Computed values

crystal	space group	system	functional	result
Na3AsSe3	#198	-	HSE03	computed VBM–CBM gap 2.7 eV
Sc3InB	Pm-3m	on the lattice of Sc3InN	DFT (PBEsol)	bulk elastic modulus 134 GPa